Calculated properties

DFT (r2SCAN) gives the scandium sulfide Sc3S2 (space group R-3m) a mean on site force constant (Sc) of 102 N/m and a mean on site force constant (S) of 158 N/m.
r2SCAN+rVV10 gives laurionite-type Ba(OH)I a mean on site force constant (Ba) of 92 N/m, a mean on site force constant (O) of 324 N/m, a mean on site force constant (H) of 274 N/m and a mean on site force constant (I) of 34 N/m.